According to HSE, spinel cadmium indate (#227) has a HSE06 Fermi surface complexity factor for electrons of 1, a minimum eigenvalue of the electron effective mass tensor at the HSE06 level of 0.23 m₀, a HSE06 electron effective mass along the heaviest direction of 0.23 m₀, an assured electron complexity factor (HSE06) of 1, an assured DOS mass m_d* for electrons from HSE06 of 0.23 m₀ and a min[E_CB2(k) − E_CB1(k)] for k near the CBM (HSE06, up to 5 eV) of 4.25 eV.

At the r²SCAN level, Li₂Mg₃Si₂ (#160) shows an incompressibility of 52 GPa.

At the r²SCAN level, ThRhSi₃ (#107) shows a mass density of 7.93 g/cm^3, a ΔE vs. competing phases of -15 meV/atom, an atomization energy per atom of 5.91 eV/atom and a DOS at the Fermi level of 0.31 per eV per atom.

According to r²SCAN, Pt3Cd2 (I4/mmm) has an incompressibility of 178 GPa.

In experiments on Ca2Si (Pnma), the band gap is 0.9 eV (298 K, from conductivity slope or optical absorption edge, not stated which) and the density is 2.12 g/cm³ (X-ray density). According to HSE06+D3, orthorhombic Ca2Si (Pnma) has a theoretical minimum direct band gap of 0.53 eV, a mass density of 2.31 g/cm^3 and a ΔE vs. competing phases of -51 meV/atom.

At the r2SCAN, with independent particles level, BaNb₄O₆ (#123) shows a k_film(365 nm) of 1.84 and an optical constant n of the film at a wavelength of 365 nm of 1.91.

At the HSE level, Y₂TeS₂ (#62) shows a magnetization M of 0.0 μ_B/atom.

According to HSE, MgBe2Te3 (Cc) has a magnetization M of 0.0 μ_B/atom.

At the r2SCAN, from the optical spectrum level, ScAl₂B₆ (#191) shows an intraband plasma frequency of 5.75 eV.

According to PBEsol, with the gap widened to HSE06's, AgHgCdAlS₄ (#82) (carriers: electrons) has an electronic dielectric constant with a scissor shift to the HSE06 band gap of 5.8 and a total (electronic + ionic) dielectric constant with the gap shifted to that of HSE06 of 10.8.

At the r²SCAN level, Gd₄Co₃Ga₁₆(102) surface (#123) shows a surface formation energy of 1.3 J/m2.

According to r2SCAN+U, Sr3FeMoO7 (I4mm) has a ΔH_f of -2.6 eV/atom.